Compound; System; Method; Remark; Result
SiO₂(101) (α-cristobalite, single SiOH: 4.9 nm⁻²); "C atom (in C6H19AlHfN3O2; bonded to 3 H and N; one of 6 alike) of the adsorbed product of the step Al-O-H* + Hf(NMe2)4 → Al-O-Hf(NMe2)3* + HNMe2 (earlier: AlMe3 monomer binds at O-H and loses Me as CH4, then H2O replaces the grafted group's Me with OH, releasing CH4 (twice)), coverage 0.61 per nm²"; r2SCAN+rVV10; the product may have lower forms; "shortest bond length C-H 1.09 Å; longest bond length C-H 1.10 Å; bond length C-N 1.45 Å; height above the adsorbate-free surface's top heavy atom 3.0 Å"
clean (110)-oriented RuAl surface; "C atom (in C4H11NSi; bonded to 3 H and C; C-C 1.51 Å) of reacted SiH3(NEt2) (split into C4H11NSi (on Al and Ru) and 2 × H (on Ru)), coverage 1.00 per nm²"; r2SCAN+rVV10; other products may be lower; "shortest bond length C-H 1.09 Å; longest bond length C-H 1.13 Å; height above the adsorbate-free surface's top heavy atom 3.0 Å"
gaseous pentamethylcyclopentadiene (C5Me5H); "C atom (bonded to 3 H and C; C-C 1.49 Å; the lower in binding energy of 2 such; one of 2 alike), isolated molecule"; r2SCAN+rVV10; -; "shortest bond length C-H 1.09 Å; longest bond length C-H 1.10 Å"
Mo(110)-(2×1)-O (θ = 1/2, 3-fold hollow sites); C atom (bonded to 3 H and Al, and to Mo of the surface) of intact adsorbed AlMe3, coverage 0.89 per nm²; r2SCAN+rVV10; at best metastable, as a reacted form is lower; "shortest bond length C-H 1.09 Å; longest bond length C-H 1.12 Å; bond length C-Al 2.17 Å; bond length C-Mo (to the surface) 2.33 Å; height above the adsorbate-free surface's top heavy atom 1.3 Å"
Ru(0001), with a quarter layer of O in hcp hollows (2×2); "C atom (in C7H9; bonded to 2 H and 2 C) of the adsorbed product of the step Ru(EtCp)2 → Ru(EtCp)* + EtCp*, coverage 0.99 per nm²"; r2SCAN+rVV10; the product may have lower forms; "shortest bond length C-H 1.09 Å; longest bond length C-H 1.11 Å; shortest bond length C-C 1.50 Å; longest bond length C-C 1.53 Å; height above the adsorbate-free surface's top heavy atom 1.7 Å"
Si(100)-(2×1), with one H on each dimer atom; "C atom (in C4H12NSi; bonded to 2 H, N and C; one of 2 alike) of the adsorbed product of the step Si-H* + SiH2(NEt2)2 → Si-SiH2(NEt2)* + HNEt2, coverage 0.85 per nm²"; r2SCAN+rVV10; the product may have lower forms; "shortest bond length C-H 1.09 Å; longest bond length C-H 1.10 Å; bond length C-N 1.46 Å; bond length C-C 1.53 Å; height above the adsorbate-free surface's top heavy atom 4.2 Å"
amorphous InGaZnO4 with 6.9 OH per nm²; "C atom (bonded to 2 H, C and In; one of 3 alike) of intact adsorbed InEt3, coverage 0.86 per nm²"; r2SCAN+rVV10; "one small patch, and a learned potential made the glass; the surface is metastable, as it has a lower form"; "shortest bond length C-H 1.09 Å; longest bond length C-H 1.10 Å; bond length C-C 1.53 Å; bond length C-In 2.20 Å; height above the adsorbate-free surface's top heavy atom 1.7 Å"
bare β-Si3N4(0001); "C atom (in C4H11NSi; bonded to 3 H and N; C-N 1.51 Å) of reacted SiMe3(NMe2) (split into C4H11NSi (on N and Si), H (on N) and CH3 (on Si)), coverage 0.67 per nm²"; r2SCAN+rVV10; "the surface is metastable, as it has a lower form; other products may be lower"; "shortest bond length C-H 1.08 Å; longest bond length C-H 1.09 Å; height above the adsorbate-free surface's top heavy atom 1.8 Å"
Ir(111), with a quarter layer of O in fcc hollows (2×2); "C atom (bonded to 3 H and C; one of 3 alike) of intact adsorbed GaEt3, coverage 0.98 per nm²"; r2SCAN+rVV10; at best metastable, as a reacted form is lower; "shortest bond length C-H 1.09 Å; longest bond length C-H 1.14 Å; bond length C-C 1.51 Å; height above the adsorbate-free surface's top heavy atom 1.8 Å"
clean Cu(111) surface; C atom (bonded to 3 H and I) of intact adsorbed CH3I, coverage 1.14 per nm²; r2SCAN+rVV10; -; "shortest bond length C-H 1.08 Å; longest bond length C-H 1.09 Å; bond length C-I 2.18 Å; height above the adsorbate-free surface's top heavy atom 3.4 Å"
clean Rh(111) surface; "C atom (in C4H12N2Si; bonded to 3 H and N; one of 4 alike) of reacted SiH2(NMe2)2 (split into C4H12N2Si (on Rh) and 2 × H (on Rh)), coverage 1.01 per nm²"; r2SCAN+rVV10; other products may be lower; "shortest bond length C-H 1.09 Å; longest bond length C-H 1.10 Å; bond length C-N 1.45 Å; height above the adsorbate-free surface's top heavy atom 4.7 Å"
bare Pt(111); "C atom (in C9H9O3Ru; bonded to 3 H and C) of the adsorbed product of the step Ru(dmbd)(CO)3 → C9H9O3Ru* + H* (Ru(dmbd)(CO)3 dissociates at a C-H bond of one of the diene's methyls; dmbd = 2,3-dimethylbutadiene), coverage 0.94 per nm²"; r2SCAN+rVV10; "the program warned about the relaxation's electronic state; the product may have lower forms"; "shortest bond length C-H 1.09 Å; longest bond length C-H 1.10 Å; bond length C-C 1.49 Å; height above the adsorbate-free surface's top heavy atom 3.1 Å"
clean (100)-oriented MgO surface; "C atom (bonded to 3 H and N; one of 6 alike) of intact adsorbed ZrCp(NMe2)3, coverage 0.71 per nm²"; r2SCAN+rVV10; a bond of the surface opens; "shortest bond length C-H 1.09 Å; longest bond length C-H 1.10 Å; bond length C-N 1.46 Å; height above the adsorbate-free surface's top heavy atom 2.7 Å"
clean Co(0001) surface; "C atom (in C6H18N3Si; bonded to 3 H and N; one of 6 alike) of reacted SiH(NMe2)3 (split into C6H18N3Si (on Co) and H (on Co)), coverage 1.19 per nm²"; r2SCAN+rVV10; other products may be lower; "shortest bond length C-H 1.09 Å; longest bond length C-H 1.10 Å; bond length C-N 1.45 Å; height above the adsorbate-free surface's top heavy atom 4.8 Å"
surface-hydroxylated m-HfO₂(1̄11) (2.3 OH_t and 2.3 OH_br per nm²); "C atom (in C9H24HfN3O3; bonded to 3 H and N; one of 3 alike) of the adsorbed product of the step O-Hf(NEtMe)3* + O3 → O-Hf(NEtMe)2(NMeCHMe-OOOH)* (earlier: Hf(NEtMe)4 binds at O-H and loses NEtMe as HNEtMe), coverage 0.76 per nm²"; r2SCAN+rVV10; the product may have lower forms; "shortest bond length C-H 1.09 Å; longest bond length C-H 1.10 Å; bond length C-N 1.45 Å; height above the adsorbate-free surface's top heavy atom 4.0 Å"
bare NiSi(010), in the setting Pnma, whose b is the shortest axis; "C atom (in C3H5O; bonded to 2 H and 2 C) of reacted EtCOOH (split into C3H5O (on Ni and Si) and OH (on Si)), coverage 0.89 per nm²"; r2SCAN+rVV10; "the thin slab distorts; the surface is metastable, as it has a lower form; other products may be lower"; "shortest bond length C-H 1.09 Å; longest bond length C-H 1.10 Å; shortest bond length C-C 1.50 Å; longest bond length C-C 1.53 Å; height above the adsorbate-free surface's top heavy atom 2.7 Å"